Relaxed structures from a DFT study of Zn at the Σ13 (431)[-111] symmetric tilt grain boundary in fcc Cu

They can include metastable forms and reference structures, such as a clean host or a free molecule. Learned potentials proposed many of the starting structures, and made any amorphous part.

A periodic cell (204 Cu and 1 Zn atoms), relaxed in r2SCAN with the first 30 atoms held:
205
Lattice="8.2576 5.2632 0 -2.0644 10.5264 0 0 0 24.3957" pbc="T T T"
Cu -0.011 1.46 0
Cu 4.099 2.841 0
Cu 1.796 4.2 0
Cu 4.048 5.269 0
Cu 2.053 6.723 0
Cu -0.03 8.105 0
Cu 6.164 8.105 0
Cu 3.86 9.463 0
Cu -0.081 10.531 0
Cu 6.112 10.532 0
Cu 4.118 11.986 0
Cu 5.925 14.727 0
Cu 0.014 5.767 1.167
Cu 6.208 5.767 1.167
Cu 2.079 11.029 1.167
Cu 2.089 2.034 1.319
Cu 4.154 7.297 1.319
Cu 6.218 12.56 1.319
Cu -0.046 3.351 1.593
Cu 2.018 8.614 1.593
Cu 4.084 13.877 1.593
Cu -0.046 3.351 22.803
Cu 2.018 8.614 22.803
Cu 4.084 13.877 22.803
Cu 2.089 2.034 23.076
Cu 4.154 7.297 23.076
Cu 6.218 12.56 23.076
Cu 0.014 5.767 23.229
Cu 6.208 5.767 23.229
Cu 2.079 11.029 23.229
Cu 4.133 4.702 2.206
Cu 0.003 9.969 2.202
Cu 6.201 9.966 2.211
Cu 0.053 0.909 2.382
Cu 2.118 6.16 2.382
Cu 4.184 11.419 2.372
Cu 0.015 7.603 2.74
Cu 6.21 7.605 2.747
Cu 2.078 12.864 2.73
Cu 6.165 14.296 3.045
Cu 2.035 3.76 3.061
Cu 4.102 9.016 3.057
Cu 0.024 5.153 3.509
Cu 6.217 5.159 3.501
Cu 2.085 10.406 3.492
Cu 2.089 1.343 3.784
Cu 4.155 6.593 3.791
Cu 6.219 11.869 3.79
Cu 0.01 2.74 4.129
Cu 2.071 7.983 4.115
Cu 4.138 13.264 4.084
Cu 4.127 4.126 4.548
Cu -0.004 9.401 4.539
Cu 6.194 9.404 4.561
Cu 0.023 0.321 4.838
Cu 4.151 10.827 4.821
Cu 2.089 5.562 4.851
Cu 0.021 6.986 5.197
Cu 6.218 6.994 5.201
Cu 2.08 12.245 5.167
Cu 4.132 8.383 5.537
Cu 6.201 13.679 5.524
Cu 2.069 3.138 5.559
Cu 0.014 4.552 5.93
Cu 6.206 4.556 5.897
Cu 2.071 9.792 5.888
Cu 4.149 5.958 6.242
Cu 0.01 11.248 6.228
Cu 6.209 11.255 6.246
Cu 4.149 12.671 6.511
Cu 0.027 2.14 6.615
Cu 2.09 7.367 6.598
Cu 0.01 8.805 6.944
Cu 4.135 3.525 6.969
Cu 6.201 8.809 6.977
Cu 2.074 4.951 7.33
Cu 4.13 10.198 7.254
Cu 6.201 15.502 7.288
Cu 0.037 6.392 7.626
Cu 6.232 6.393 7.614
Cu 2.071 11.635 7.562
Cu 4.156 7.748 8.004
Cu 6.23 13.089 7.989
Cu 2.084 2.525 8.053
Cu 6.2 3.962 8.323
Cu 2.067 9.155 8.322
Cu 0 3.935 8.389
Cu -0.016 10.629 8.646
Cu 4.138 5.359 8.677
Cu 6.192 10.658 8.666
Cu 4.151 12.088 8.858
Cu 0.059 1.516 9.114
Cu 2.144 6.767 9.134
Cu 4.138 2.904 9.436
Cu 0.038 8.199 9.401
Cu 6.212 8.181 9.426
Cu 4.109 9.522 9.675
Cu 2.036 4.345 9.795
Cu 6.169 14.907 9.754
Cu 2.033 11.013 9.899
Cu 0.04 5.833 9.988
Cu 6.215 5.83 9.975
Cu 6.304 12.503 10.51
Cu 2.146 1.895 10.621
Cu 4.204 7.191 10.634
Cu 4.141 13.88 10.782
Cu 0 3.234 10.87
Cu 2.05 8.527 10.874
Cu 4.107 4.775 11.027
Cu -0.05 10.004 11.02
Cu 6.221 10.024 11.014
Zn 4.139 11.476 11.099
Cu 0.257 1.07 12.168
Cu 2.094 3.804 12.197
Cu 0.094 5.255 12.205
Cu 6.232 5.309 12.21
Cu 2.33 6.349 12.176
Cu 0.025 7.689 12.191
Cu 6.226 7.732 12.186
Cu 4.119 9.147 12.202
Cu 2.01 10.602 12.206
Cu 2.174 13.014 12.208
Cu 6.174 14.347 12.197
Cu 4.107 11.447 13.34
Cu 4.098 4.766 13.375
Cu -0.06 9.998 13.377
Cu 6.196 10.025 13.381
Cu -0.014 3.222 13.516
Cu 2.041 8.516 13.518
Cu 4.134 13.851 13.607
Cu 4.194 7.179 13.749
Cu 2.131 1.886 13.763
Cu 6.275 12.487 13.868
Cu 0.013 5.825 14.419
Cu 6.193 5.82 14.438
Cu 2.022 11.007 14.504
Cu 2.017 4.338 14.597
Cu 6.151 14.898 14.636
Cu 4.093 9.508 14.721
Cu 4.127 2.894 14.955
Cu 0.018 8.19 14.988
Cu 6.199 8.176 14.965
Cu 0.045 1.509 15.277
Cu 2.126 6.759 15.258
Cu 4.132 12.085 15.547
Cu 4.116 5.351 15.723
Cu -0.032 10.623 15.747
Cu 6.166 10.654 15.726
Cu -0.018 3.928 16.007
Cu 6.183 3.954 16.073
Cu 2.049 9.146 16.073
Cu 2.071 2.519 16.337
Cu 4.141 7.74 16.389
Cu 6.214 13.082 16.398
Cu 0.02 6.385 16.772
Cu 6.218 6.389 16.786
Cu 2.054 11.629 16.835
Cu 2.057 4.944 17.066
Cu 4.114 10.191 17.141
Cu 6.187 15.495 17.103
Cu 4.121 3.519 17.427
Cu 6.186 8.806 17.418
Cu -0.006 8.798 17.451
Cu 0.016 2.135 17.778
Cu 2.078 7.361 17.797
Cu 4.138 12.667 17.888
Cu 6.197 11.25 18.149
Cu 4.138 5.953 18.154
Cu -0.003 11.242 18.166
Cu 0.001 4.545 18.467
Cu 6.196 4.551 18.5
Cu 2.059 9.786 18.508
Cu 2.059 3.132 18.835
Cu 4.123 8.377 18.859
Cu 6.192 13.674 18.869
Cu 0.014 6.982 19.198
Cu 6.21 6.99 19.194
Cu 2.071 12.239 19.228
Cu 2.081 5.557 19.545
Cu 0.015 0.316 19.557
Cu 4.144 10.823 19.574
Cu 4.12 4.123 19.847
Cu 6.186 9.4 19.836
Cu -0.012 9.397 19.857
Cu 0.004 2.734 20.267
Cu 2.067 7.979 20.281
Cu 4.132 13.26 20.311
Cu 2.083 1.337 20.611
Cu 4.151 6.588 20.605
Cu 6.214 11.864 20.606
Cu 0.019 5.149 20.887
Cu 6.212 5.155 20.895
Cu 2.08 10.402 20.904
Cu 2.031 3.757 21.333
Cu 4.098 9.013 21.339
Cu 6.161 14.292 21.348
Cu 6.207 7.601 21.647
Cu 0.012 7.6 21.654
Cu 2.075 12.861 21.664
Cu 0.051 0.905 22.015
Cu 2.117 6.156 22.015
Cu 4.182 11.416 22.023
Cu 4.13 4.697 22.191
Cu -0.001 9.963 22.195
Cu 6.198 9.962 22.187

A slab (204 Cu and 1 Zn atoms), relaxed in r2SCAN with the first 30 atoms held:
205
Lattice="8.2576 5.2632 0 -2.0644 10.5264 0 0 0 36.46" pbc="T T F"
Cu -0.029 3.389 15.951
Cu 2.035 8.652 15.951
Cu 4.101 13.914 15.951
Cu 2.105 2.071 16.213
Cu 4.17 7.334 16.213
Cu 6.234 12.597 16.213
Cu 0.033 5.803 16.358
Cu 6.226 5.803 16.358
Cu 2.098 11.066 16.358
Cu -0.005 1.479 17.526
Cu 4.051 5.285 17.508
Cu 2.059 6.742 17.526
Cu -0.078 10.548 17.508
Cu 6.115 10.548 17.508
Cu 4.125 12.004 17.526
Cu 4.105 2.859 17.551
Cu 1.799 4.215 17.596
Cu -0.025 8.122 17.551
Cu 6.169 8.122 17.551
Cu 3.864 9.479 17.596
Cu 5.928 14.742 17.596
Cu 0.005 5.762 18.693
Cu 6.199 5.762 18.693
Cu 2.071 11.025 18.693
Cu 2.086 2.026 18.859
Cu 4.151 7.29 18.859
Cu 6.215 12.553 18.859
Cu -0.052 3.346 19.14
Cu 2.012 8.609 19.14
Cu 4.077 13.871 19.14
Zn 4.174 11.478 6.101
Cu 4.174 4.803 6.486
Cu 0.026 10.073 6.492
Cu 6.228 10.084 6.463
Cu 0.01 3.407 6.794
Cu 2.079 8.672 6.783
Cu 4.142 13.909 6.764
Cu 6.223 12.523 7.046
Cu 2.059 1.975 7.092
Cu 4.136 7.219 7.089
Cu 0.018 5.822 7.393
Cu 6.209 5.814 7.389
Cu 2.069 11.089 7.369
Cu 2.07 4.397 7.715
Cu 4.132 9.62 7.723
Cu 6.195 14.923 7.725
Cu 4.116 2.952 8.057
Cu 0.002 8.214 8.059
Cu 6.195 8.214 8.055
Cu -0.006 1.538 8.401
Cu 2.067 6.808 8.401
Cu 4.12 12.098 8.499
Cu 4.125 5.411 8.808
Cu -0.005 10.679 8.813
Cu 6.204 10.681 8.825
Cu 0.012 3.989 9.15
Cu 6.209 4.002 9.158
Cu 2.074 9.252 9.163
Cu 2.07 2.582 9.51
Cu 4.139 7.841 9.511
Cu 6.209 13.113 9.507
Cu 0.027 6.429 9.841
Cu 6.216 6.425 9.842
Cu 2.074 11.682 9.851
Cu 2.082 5.01 10.202
Cu 4.146 10.267 10.204
Cu 6.21 15.538 10.208
Cu 4.142 3.58 10.526
Cu 0.011 8.848 10.532
Cu 6.205 8.844 10.53
Cu 0.018 2.172 10.904
Cu 2.086 7.433 10.909
Cu 4.149 12.706 10.931
Cu 4.155 6.02 11.245
Cu 0.022 11.287 11.253
Cu 6.221 11.29 11.258
Cu 0.021 4.596 11.581
Cu 6.216 4.597 11.595
Cu 2.086 9.855 11.595
Cu 2.074 3.185 11.968
Cu 4.139 8.447 11.97
Cu 6.206 13.713 11.971
Cu 0.031 7.029 12.295
Cu 6.224 7.027 12.297
Cu 2.094 12.29 12.298
Cu 0.039 0.356 12.668
Cu 2.103 5.616 12.667
Cu 4.167 10.877 12.665
Cu 4.141 4.176 12.951
Cu 0.011 9.442 12.954
Cu 6.205 9.441 12.951
Cu 0.018 2.78 13.395
Cu 2.082 8.039 13.398
Cu 4.149 13.306 13.407
Cu 2.107 1.384 13.716
Cu 4.171 6.644 13.709
Cu 6.237 11.911 13.721
Cu 0.045 5.196 14.005
Cu 6.24 5.196 14.011
Cu 2.109 10.458 14.011
Cu 2.051 3.8 14.463
Cu 4.116 9.062 14.464
Cu 6.181 14.328 14.466
Cu 0.03 7.641 14.77
Cu 6.223 7.641 14.771
Cu 2.094 12.904 14.771
Cu 0.074 0.948 15.131
Cu 2.139 6.209 15.132
Cu 4.203 11.47 15.13
Cu 4.161 4.748 15.292
Cu 0.032 10.01 15.295
Cu 6.226 10.009 15.292
Cu 4.114 4.694 19.724
Cu -0.015 9.957 19.723
Cu 6.179 9.958 19.723
Cu 0.04 0.893 19.914
Cu 2.103 6.156 19.915
Cu 4.169 11.42 19.913
Cu 0.001 7.591 20.293
Cu 6.194 7.592 20.292
Cu 2.065 12.855 20.291
Cu 2.02 3.752 20.602
Cu 4.084 9.017 20.6
Cu 6.149 14.279 20.602
Cu 0.002 5.146 21.045
Cu 6.195 5.145 21.044
Cu 2.066 10.409 21.045
Cu 2.071 1.326 21.339
Cu 4.135 6.59 21.338
Cu 6.199 11.853 21.34
Cu -0.012 2.723 21.666
Cu 2.052 7.987 21.667
Cu 4.117 13.249 21.667
Cu 4.108 4.129 22.088
Cu -0.021 9.393 22.088
Cu 6.172 9.393 22.088
Cu 0.001 0.301 22.385
Cu 2.066 5.564 22.385
Cu 4.13 10.827 22.384
Cu -0.005 6.977 22.759
Cu 6.188 6.976 22.759
Cu 2.059 12.239 22.758
Cu 2.044 3.132 23.089
Cu 4.108 8.395 23.088
Cu 6.173 13.658 23.09
Cu -0.013 4.543 23.465
Cu 6.18 4.542 23.465
Cu 2.051 9.806 23.465
Cu 4.119 5.969 23.8
Cu -0.011 11.232 23.801
Cu 6.183 11.232 23.801
Cu -0.013 2.121 24.142
Cu 2.052 7.385 24.142
Cu 4.116 12.648 24.142
Cu 4.11 3.534 24.514
Cu -0.019 8.798 24.514
Cu 6.174 8.798 24.514
Cu 2.049 4.956 24.849
Cu 4.114 10.219 24.847
Cu 6.178 15.482 24.848
Cu -0.014 6.371 25.208
Cu 6.179 6.371 25.208
Cu 2.05 11.634 25.208
Cu 2.043 2.522 25.556
Cu 4.108 7.785 25.556
Cu 6.172 13.048 25.556
Cu -0.022 3.939 25.914
Cu 6.171 3.938 25.914
Cu 2.042 9.202 25.915
Cu 4.107 5.362 26.256
Cu -0.022 10.625 26.257
Cu 6.171 10.625 26.257
Cu -0.016 1.518 26.605
Cu 2.048 6.781 26.605
Cu 4.113 12.044 26.604
Cu 4.102 2.933 26.951
Cu -0.028 8.196 26.952
Cu 6.166 8.196 26.952
Cu 2.04 4.343 27.29
Cu 4.104 9.606 27.288
Cu 6.169 14.87 27.289
Cu -0.041 5.766 27.641
Cu 6.153 5.766 27.641
Cu 2.024 11.029 27.641
Cu 2.027 1.89 28.056
Cu 4.091 7.153 28.056
Cu 6.155 12.416 28.056
Cu -0.039 3.302 28.392
Cu 2.025 8.565 28.393
Cu 4.09 13.828 28.392
Cu 4.098 4.745 28.735
Cu -0.031 10.009 28.736
Cu 6.162 10.009 28.735
Cu -0.023 0.911 29.057
Cu 2.041 6.173 29.057
Cu 4.106 11.437 29.056
Cu -0.031 7.588 29.364
Cu 6.163 7.589 29.363
Cu 2.034 12.852 29.364
Cu 2.041 3.756 29.656
Cu 4.105 9.02 29.654
Cu 6.17 14.282 29.655
Cu 0.004 5.161 29.959
Cu 6.198 5.161 29.958
Cu 2.069 10.424 29.959

A slab (203 Cu and 1 Zn atoms), relaxed in r2SCAN with the first 30 atoms held:
204
Lattice="8.2576 5.2632 0 -2.0644 10.5264 0 0 0 36.46" pbc="T T F"
Cu -0.029 3.389 15.951
Cu 2.035 8.652 15.951
Cu 4.101 13.914 15.951
Cu 2.105 2.071 16.213
Cu 4.17 7.334 16.213
Cu 6.234 12.597 16.213
Cu 0.033 5.803 16.358
Cu 6.226 5.803 16.358
Cu 2.098 11.066 16.358
Cu -0.005 1.479 17.526
Cu 4.051 5.285 17.508
Cu 2.059 6.742 17.526
Cu -0.078 10.548 17.508
Cu 6.115 10.548 17.508
Cu 4.125 12.004 17.526
Cu 4.105 2.859 17.551
Cu 1.799 4.215 17.596
Cu -0.025 8.122 17.551
Cu 6.169 8.122 17.551
Cu 3.864 9.479 17.596
Cu 5.928 14.742 17.596
Cu 0.005 5.762 18.693
Cu 6.199 5.762 18.693
Cu 2.071 11.025 18.693
Cu 2.086 2.026 18.859
Cu 4.151 7.29 18.859
Cu 6.215 12.553 18.859
Cu -0.052 3.346 19.14
Cu 2.012 8.609 19.14
Cu 4.077 13.871 19.14
Cu 4.168 4.813 6.499
Cu 0.039 10.076 6.499
Cu 6.233 10.076 6.499
Cu 0.014 3.402 6.796
Cu 2.078 8.665 6.796
Cu 4.142 13.929 6.797
Cu 2.068 1.976 7.096
Cu 4.133 7.239 7.096
Cu 6.197 12.502 7.096
Cu 0.015 5.823 7.393
Cu 6.208 5.822 7.393
Cu 2.079 11.086 7.393
Cu 2.069 4.394 7.723
Cu 4.133 9.658 7.724
Cu 6.198 14.921 7.724
Cu 4.125 2.95 8.06
Cu -0.004 8.213 8.06
Cu 6.189 8.213 8.06
Cu -0.002 1.539 8.404
Cu 2.063 6.802 8.404
Cu 4.127 12.065 8.404
Cu 4.124 5.417 8.816
Cu -0.005 10.681 8.816
Cu 6.189 10.681 8.816
Cu 0.012 3.99 9.158
Cu 6.205 3.989 9.158
Cu 2.076 9.253 9.157
Cu 2.072 2.584 9.514
Cu 4.137 7.847 9.514
Cu 6.201 13.111 9.514
Cu 0.023 6.427 9.844
Cu 6.216 6.426 9.843
Cu 2.087 11.69 9.843
Cu 2.08 5.01 10.207
Cu 4.145 10.273 10.208
Cu 6.209 15.537 10.207
Cu 4.139 3.584 10.53
Cu 0.011 8.847 10.53
Cu 6.204 8.847 10.53
Cu 0.018 2.171 10.908
Cu 2.083 7.434 10.908
Cu 4.147 12.697 10.908
Cu 4.154 6.025 11.251
Cu 0.025 11.288 11.25
Cu 6.218 11.288 11.25
Cu 0.021 4.596 11.588
Cu 6.214 4.596 11.589
Cu 2.086 9.859 11.588
Cu 2.073 3.186 11.972
Cu 4.138 8.449 11.972
Cu 6.202 13.712 11.972
Cu 0.03 7.029 12.297
Cu 6.224 7.029 12.297
Cu 2.095 12.292 12.297
Cu 0.039 0.354 12.669
Cu 2.103 5.617 12.669
Cu 4.168 10.88 12.67
Cu 4.14 4.179 12.952
Cu 0.011 9.442 12.953
Cu 6.204 9.442 12.953
Cu 0.018 2.779 13.397
Cu 2.082 8.042 13.397
Cu 4.147 13.305 13.398
Cu 2.107 1.384 13.715
Cu 4.171 6.647 13.716
Cu 6.236 11.91 13.715
Cu 0.046 5.196 14.009
Cu 6.239 5.196 14.009
Cu 2.11 10.459 14.009
Cu 2.051 3.8 14.467
Cu 4.116 9.063 14.467
Cu 6.181 14.327 14.467
Cu 0.03 7.641 14.772
Cu 6.223 7.641 14.771
Cu 2.094 12.904 14.771
Cu 0.074 0.947 15.131
Cu 2.139 6.21 15.132
Cu 4.203 11.472 15.132
Cu 4.161 4.747 15.293
Cu 0.032 10.011 15.293
Cu 6.225 10.01 15.293
Cu 4.114 4.695 19.724
Cu -0.015 9.959 19.724
Cu 6.178 9.959 19.724
Cu 0.039 0.894 19.913
Cu 2.104 6.157 19.914
Cu 4.168 11.421 19.915
Cu 0 7.593 20.292
Cu 6.194 7.593 20.288
Cu 2.065 12.856 20.291
Cu 2.02 3.753 20.601
Cu 4.084 9.017 20.601
Cu 6.148 14.28 20.6
Cu 0.002 5.147 21.045
Cu 6.195 5.146 21.047
Cu 2.066 10.409 21.045
Cu 2.07 1.328 21.339
Cu 4.134 6.59 21.34
Cu 6.198 11.854 21.338
Cu -0.013 2.724 21.669
Cu 2.051 7.988 21.668
Cu 4.116 13.251 21.668
Cu 4.106 4.13 22.088
Cu -0.022 9.394 22.089
Cu 6.171 9.393 22.088
Cu 0 0.302 22.383
Cu 2.065 5.565 22.386
Cu 4.128 10.83 22.387
Cu -0.007 6.978 22.758
Cu 6.187 6.979 22.752
Cu 2.058 12.241 22.758
Cu 2.043 3.133 23.09
Cu 4.107 8.396 23.087
Cu 6.171 13.66 23.087
Cu -0.014 4.544 23.465
Cu 6.178 4.543 23.47
Cu 2.049 9.807 23.466
Cu 4.117 5.97 23.803
Cu -0.012 11.234 23.801
Cu 6.181 11.233 23.799
Cu -0.014 2.121 24.147
Cu 2.049 7.386 24.142
Cu 4.115 12.651 24.146
Cu 4.108 3.535 24.515
Cu -0.022 8.799 24.515
Cu 6.173 8.799 24.513
Cu 2.047 4.956 24.848
Cu 4.112 10.219 24.847
Cu 6.177 15.483 24.845
Cu -0.017 6.372 25.207
Cu 6.176 6.376 25.197
Cu 2.049 11.637 25.208
Cu 2.04 2.522 25.558
Cu 4.105 7.787 25.554
Cu 6.171 13.049 25.554
Cu -0.025 3.939 25.914
Cu 6.17 3.942 25.923
Cu 2.041 9.203 25.915
Cu 4.103 5.363 26.259
Cu -0.024 10.626 26.256
Cu 6.169 10.627 26.255
Cu -0.02 1.517 26.613
Cu 2.046 6.782 26.603
Cu 4.111 12.044 26.604
Cu 4.1 2.936 26.952
Cu -0.029 8.197 26.951
Cu 6.164 8.199 26.951
Cu 2.034 4.343 27.289
Cu 4.102 9.608 27.289
Cu 6.168 14.871 27.288
Cu -0.046 5.766 27.639
Cu 6.148 5.774 27.631
Cu 2.023 11.032 27.641
Cu 2.026 1.892 28.055
Cu 4.085 7.159 28.052
Cu 6.153 12.419 28.055
Cu -0.043 3.303 28.392
Cu 2.023 8.568 28.39
Cu 4.087 13.826 28.398
Cu 4.093 4.748 28.739
Cu -0.032 10.01 28.734
Cu 6.157 10.014 28.734
Cu -0.019 0.914 29.072
Cu 2.037 6.174 29.055
Cu 4.103 11.438 29.059
Cu -0.028 7.588 29.361
Cu 6.16 7.598 29.366
Cu 2.029 12.853 29.365
Cu 2.034 3.756 29.655
Cu 4.1 9.024 29.656
Cu 6.18 14.276 29.66
Cu -0.001 5.162 29.957
Zn 6.184 5.161 30.029
Cu 2.063 10.426 29.959

A slab (203 Cu and 1 Zn atoms), relaxed in r2SCAN with the first 30 atoms held:
204
Lattice="8.2576 5.2632 0 -2.0644 10.5264 0 0 0 36.46" pbc="T T F"
Cu -0.029 3.389 15.951
Cu 2.035 8.652 15.951
Cu 4.101 13.914 15.951
Cu 2.105 2.071 16.213
Cu 4.17 7.334 16.213
Cu 6.234 12.597 16.213
Cu 0.033 5.803 16.358
Cu 6.226 5.803 16.358
Cu 2.098 11.066 16.358
Cu -0.005 1.479 17.526
Cu 4.051 5.285 17.508
Cu 2.059 6.742 17.526
Cu -0.078 10.548 17.508
Cu 6.115 10.548 17.508
Cu 4.125 12.004 17.526
Cu 4.105 2.859 17.551
Cu 1.799 4.215 17.596
Cu -0.025 8.122 17.551
Cu 6.169 8.122 17.551
Cu 3.864 9.479 17.596
Cu 5.928 14.742 17.596
Cu 0.005 5.762 18.693
Cu 6.199 5.762 18.693
Cu 2.071 11.025 18.693
Cu 2.086 2.026 18.859
Cu 4.151 7.29 18.859
Cu 6.215 12.553 18.859
Cu -0.052 3.346 19.14
Cu 2.012 8.609 19.14
Cu 4.077 13.871 19.14
Cu 4.169 4.812 6.499
Cu 0.04 10.076 6.499
Cu 6.233 10.075 6.499
Cu 0.013 3.402 6.796
Cu 2.078 8.666 6.796
Cu 4.142 13.929 6.796
Cu 2.068 1.976 7.096
Cu 4.133 7.239 7.095
Cu 6.197 12.502 7.095
Cu 0.014 5.822 7.393
Cu 6.208 5.823 7.393
Cu 2.079 11.086 7.393
Cu 2.069 4.394 7.723
Cu 4.133 9.658 7.723
Cu 6.198 14.921 7.724
Cu 4.125 2.95 8.06
Cu -0.004 8.213 8.06
Cu 6.189 8.213 8.06
Cu -0.002 1.539 8.404
Cu 2.063 6.802 8.404
Cu 4.127 12.066 8.404
Cu 4.124 5.418 8.816
Cu -0.005 10.681 8.816
Cu 6.188 10.68 8.816
Cu 0.011 3.989 9.158
Cu 6.205 3.99 9.157
Cu 2.076 9.253 9.157
Cu 2.072 2.584 9.514
Cu 4.136 7.847 9.514
Cu 6.201 13.11 9.514
Cu 0.022 6.427 9.843
Cu 6.216 6.427 9.843
Cu 2.087 11.69 9.843
Cu 2.08 5.01 10.207
Cu 4.145 10.274 10.207
Cu 6.209 15.537 10.208
Cu 4.139 3.584 10.53
Cu 0.01 8.847 10.53
Cu 6.204 8.847 10.53
Cu 0.018 2.171 10.908
Cu 2.082 7.434 10.908
Cu 4.147 12.698 10.908
Cu 4.154 6.025 11.251
Cu 0.025 11.288 11.251
Cu 6.218 11.288 11.251
Cu 0.021 4.596 11.589
Cu 6.214 4.596 11.588
Cu 2.085 9.859 11.588
Cu 2.073 3.186 11.972
Cu 4.138 8.449 11.972
Cu 6.202 13.712 11.972
Cu 0.03 7.029 12.297
Cu 6.223 7.029 12.297
Cu 2.095 12.292 12.297
Cu 0.039 0.354 12.67
Cu 2.103 5.618 12.669
Cu 4.168 10.881 12.669
Cu 4.14 4.179 12.952
Cu 0.011 9.442 12.953
Cu 6.204 9.442 12.953
Cu 0.018 2.779 13.398
Cu 2.082 8.042 13.397
Cu 4.147 13.306 13.397
Cu 2.107 1.384 13.716
Cu 4.171 6.647 13.716
Cu 6.236 11.91 13.715
Cu 0.046 5.196 14.009
Cu 6.239 5.196 14.009
Cu 2.11 10.459 14.009
Cu 2.052 3.8 14.466
Cu 4.116 9.064 14.467
Cu 6.18 14.326 14.467
Cu 0.03 7.641 14.772
Cu 6.223 7.641 14.772
Cu 2.094 12.905 14.771
Cu 0.074 0.947 15.132
Cu 2.139 6.21 15.131
Cu 4.203 11.473 15.132
Cu 4.161 4.748 15.293
Cu 0.032 10.01 15.294
Cu 6.226 10.011 15.293
Cu 4.114 4.696 19.724
Cu -0.015 9.959 19.724
Cu 6.179 9.958 19.724
Cu 0.039 0.894 19.915
Cu 2.104 6.157 19.912
Cu 4.168 11.42 19.915
Cu 0.001 7.592 20.291
Cu 6.194 7.592 20.292
Cu 2.065 12.856 20.291
Cu 2.02 3.753 20.602
Cu 4.085 9.016 20.602
Cu 6.149 14.28 20.602
Cu 0.002 5.145 21.046
Cu 6.196 5.146 21.045
Cu 2.066 10.409 21.044
Cu 2.07 1.327 21.339
Cu 4.135 6.59 21.341
Cu 6.198 11.854 21.339
Cu -0.012 2.724 21.668
Cu 2.053 7.987 21.668
Cu 4.116 13.251 21.669
Cu 4.107 4.13 22.087
Cu -0.022 9.393 22.089
Cu 6.172 9.393 22.089
Cu 0.001 0.302 22.387
Cu 2.066 5.566 22.379
Cu 4.129 10.828 22.385
Cu -0.006 6.977 22.756
Cu 6.188 6.977 22.759
Cu 2.059 12.24 22.757
Cu 2.043 3.132 23.091
Cu 4.109 8.396 23.09
Cu 6.172 13.659 23.091
Cu -0.014 4.542 23.468
Cu 6.18 4.543 23.466
Cu 2.05 9.806 23.464
Cu 4.119 5.968 23.805
Cu -0.011 11.233 23.802
Cu 6.181 11.233 23.801
Cu -0.013 2.123 24.145
Cu 2.051 7.384 24.144
Cu 4.115 12.649 24.144
Cu 4.109 3.534 24.512
Cu -0.02 8.798 24.513
Cu 6.174 8.797 24.516
Cu 2.048 4.959 24.837
Cu 4.112 10.219 24.847
Cu 6.178 15.484 24.849
Cu -0.016 6.372 25.205
Cu 6.178 6.372 25.21
Cu 2.05 11.633 25.206
Cu 2.043 2.523 25.559
Cu 4.105 7.784 25.556
Cu 6.172 13.049 25.559
Cu -0.023 3.939 25.921
Cu 6.171 3.939 25.915
Cu 2.041 9.201 25.914
Cu 4.105 5.361 26.261
Cu -0.022 10.627 26.257
Cu 6.168 10.625 26.256
Cu -0.015 1.521 26.608
Cu 2.046 6.779 26.609
Cu 4.112 12.043 26.605
Cu 4.103 2.932 26.947
Cu -0.028 8.199 26.951
Cu 6.161 8.195 26.953
Cu 2.039 4.347 27.277
Cu 4.101 9.604 27.288
Cu 6.17 14.873 27.291
Cu -0.046 5.77 27.638
Cu 6.153 5.767 27.642
Cu 2.023 11.031 27.64
Cu 2.025 1.893 28.061
Cu 4.086 7.151 28.058
Cu 6.154 12.417 28.057
Cu -0.046 3.305 28.4
Cu 2.022 8.57 28.391
Cu 4.091 13.828 28.39
Cu 4.097 4.745 28.739
Cu -0.033 10.013 28.736
Cu 6.157 10.009 28.734
Cu -0.027 0.913 29.061
Cu 2.034 6.183 29.064
Cu 4.105 11.437 29.057
Cu -0.035 7.597 29.363
Cu 6.156 7.588 29.365
Cu 2.041 12.85 29.369
Zn 2.039 3.745 29.75
Cu 4.1 9.02 29.654
Cu 6.167 14.285 29.656
Cu -0.009 5.174 29.964
Cu 6.194 5.16 29.96
Cu 2.067 10.426 29.959
